Computed values

According to PBEsol on HSE06 geometries, Ni on In's site in bixbyite In2O3 [Ia-3] (charge -1, spin 1, on the In site with 6 O at a mean 2.18 Å, about S6 symmetry) has a combined contribution of all indium atoms to the net spin magnetisation of -0.05 electrons, a combined contribution of all nickel atoms to the net spin magnetisation of 1.64 electrons and a combined contribution of all oxygen atoms to the net spin magnetisation of 0.42 electrons.
At the HSE06 level, V_P-V_In in indium phosphide (q = -1, S = 1/2, approximately C_3v symmetry) (remark: this charge is never the stable one) shows a combined contribution of all indium atoms to the net spin magnetisation of 0.70 electrons and a combined contribution of all phosphorus atoms to the net spin magnetisation of 0.30 electrons.